Computed values

Ca4Si2Se7S (Pm) by HSE06 (remark: doubtful: it includes the strain energy of another functional's geometry) => formation energy referenced to the Ama2 phases of Ca2SiS4 and Ca2SiSe4 -6.514 meV atom⁻¹
Ca2SiSe2S2 (Cc) by HSE06 (remark: doubtful: it includes the strain energy of another functional's geometry) => formation energy referenced to the Ama2 phases of Ca2SiS4 and Ca2SiSe4 -7.84 meV atom⁻¹